Simulation summary

AgAlS2 (silver aluminum sulfide) in #33, (010) surface plane, 7.9 Å thin film; GGA-PBEsol; electron affinity 3.99 eV
BiCrS3 in #2, Ti substitutional on Bi, 1 out of 6; B3PW91; net spin moment of the cell 19 μB; largest spin moment on one atom 3.156 μB
Ba2GaNbO6 in P4/mmm, N substituting for O (next to 1 Ga and 1 Nb), 1 in 24; r²SCAN; lattice constant a 4.036 Å; lattice constant c 8.186 Å; mean distance from the doped site to its 2 nearest neighbours 2.009 Å; change in volume per atom 0.396 %
Cd2Zn2SSe3 in #38, Ga substitutional on Cd, 1 out of 8; HSE; theoretical widest gap near the Fermi level 1.581 eV; theoretical gap between filled and empty levels 0.000 eV